We ran TM on Cr2Se2ClI in Pmm2 (remark: doubtful: it includes the strain energy of another functional's geometry) and found that its formation energy is -0.76 eV atom⁻¹. When RbZn2Br5 in C2 is calculated with r²SCAN+D3(BJ) (remark: doubtful: it includes the strain energy of another functional's geometry), the formation energy is -1.45 eV atom⁻¹. We ran mBEEF on La2Ru4GeSb3 in P-4m2, No. 115 and found that its formation energy is -0.66 eV atom⁻¹. We ran DFT (PBEsol) on Hf5Rh in C2/m, No. 12 and found that its formation energy is -0.27 eV atom⁻¹.